{"compound": "Cd2SnO4 (cadmium orthostannate)", "space_group": "#55", "system": "(010) surface plane, 9.9 Å thin film", "method": "DFT-HSE06", "surface energy per unit area [J/m^2]": 0.86}
{"compound": "VB3(001) surface", "space_group": "#12", "system": "11.0 Å thin film", "method": "BLYP", "remark": "doubtful: it includes the strain energy of another functional's geometry", "surface energy per unit area [J/m^2]": 2.67}
{"compound": "Sc2NiCu6(001) surface", "space_group": "#12", "system": "11.2 Å thin film", "method": "MACE-MPA-0 (machine-learned potential)", "surface energy per unit area [J/m^2]": 1.16}
{"compound": "Ir6Zn5Ge(010) surface", "space_group": "#65", "system": "19.1 Å thin film", "method": "PET-MAD-S 1.6 (machine-learned potential)", "surface energy per unit area [J/m^2]": 1.90}
{"compound": "RhPd", "space_group": "P3m1", "system": "(11-20) surface, 9.5 Å film", "method": "DFT-HSE06", "remark": "doubtful: it includes the strain energy of another functional's geometry", "surface energy per unit area [J/m^2]": 1.96}
{"compound": "Mg2Pd4In3(11-20) surface", "space_group": "#164", "system": "9.1 Å thin film", "method": "DFT-HSE06", "remark": "doubtful: it includes the strain energy of another functional's geometry", "surface energy per unit area [J/m^2]": 0.90}
{"compound": "CdInSbS(11-20) surface", "space_group": "#160", "system": "8.8 Å thin film", "method": "r²SCAN+SOC", "remark": "doubtful: it includes the strain energy of another functional's geometry", "surface energy per unit area [J/m^2]": 0.32}
{"compound": "Fe3PtNi2(100) surface", "space_group": "#51", "system": "7.3 Å thin film", "method": "DFT-r2SCAN", "remark": "doubtful: it includes the strain energy of another functional's geometry", "surface energy per unit area [J/m^2]": 2.41}
{"compound": "LaCu2GaSn", "space_group": "P4/nmm", "system": "(100) surface, 10.9 Å film", "method": "DFT-PBEsol", "remark": "doubtful: the cells may differ in a second way, such as a distortion that only some of them made, so their differences needn't come from the stated change", "surface energy per unit area [J/m^2]": 1.31}
{"compound": "HfNbN2(010) surface", "space_group": "#57", "system": "10.5 Å thin film", "method": "HISS+SOC", "remark": "doubtful: it includes the strain energy of another functional's geometry", "surface energy per unit area [J/m^2]": 2.17}
{"compound": "NbNiSi2(100) surface", "space_group": "#129", "system": "3.5 Å thin film", "method": "TM", "remark": "doubtful: it includes the strain energy of another functional's geometry", "surface energy per unit area [J/m^2]": 2.58}
{"compound": "La3Au2As4", "space_group": "C2/m", "system": "(110) surface, 7.9 Å film", "method": "DFT (LDA)", "remark": "doubtful: it includes the strain energy of another functional's geometry", "surface energy per unit area [J/m^2]": 0.98}